{"compound": "4H-SiC", "space_group": "P6_3mc, hexagonal", "system": "interstitial W (W_i), 4H polytype, neutral, 1e20 defects/cm³, 300 K, relaxation-time approximation", "method": "HSE06 (partly with r2SCAN force constants) + T-matrix and Boltzmann transport", "remark": "the same calculation in r2SCAN missed its lab check; from a small supercell, whose images affect the defect strongly", "50% accumulation frequency of the lattice thermal conductivity [THz]": 2.1, "phonon mean free path ℓ at which the normalised accumulated κ is 50% [nm]": 1100}